Computed values

- rutile SnO<sub>2</sub>, Nb<sub>Sn</sub>-Al<sub>Sn</sub>, charge +1, spin 1/2, about Cs symmetry, nucleus: Sn with 6 O at 2.07 to 2.08 Å, 4.61 Å from the atom with the most spin: r2SCAN on HSE06 geometries (remark: the isotropic part lacks core polarization) ¹¹⁹Sn isotropic hyperfine parameter 26.3 MHz, anisotropic part (A∥ − a)/2 of the ¹¹⁹Sn hyperfine interaction 0.54 MHz
- low quartz (SiO<sub>2</sub>), Sn<sub>Si</sub>-S<sub>O</sub>, charge +3, spin 1/2, about C1 symmetry, nucleus: Sn with 3 O at 1.91 to 2.24 Å and 1 Si at 2.62 Å, part of the defect, 3.54 Å from the atom with the most spin: r2SCAN on HSE06 geometries (remark: the isotropic part lacks core polarization) ¹¹⁹Sn isotropic hyperfine parameter 2.36 MHz, anisotropic part (A∥ − a)/2 of the ¹¹⁹Sn hyperfine interaction -2.09 MHz